First-principles data

optB88-vdW//r2SCAN+rVV10 predicts that the reaction Ru(PhEt)(Et-chd) → Ru(PhEt)* + Et-chd (Ru(PhEt)(Et-chd) = (1-ethyl-1,4-cyclohexadiene)(ethylbenzene)ruthenium) at a full inhibitor layer of (dimethylamino)trimethylsilane (bound by SiMe3(NMe2) + H* → SiC3H9* + C2H7N; 2.8 per nm²), less one molecule per cell, on a-SiO2 slab with 4.1 surface OH per nm² (1.45 nm² cell) (remark: not checked against measurements; from a constrained structure, not a true saddle; one patch of a glass that a learned potential made; the constraint may raise the top; the slab has a lower form; the top is only rough) has an energy of the transition state with respect to the separated reactants of 2.01 eV, an activation barrier from the adsorbed state of 3.16 eV and a ΔE‡ shift of the TS level by the inhibitor (inhibited − uninhibited, best site on each) of 2.03 eV.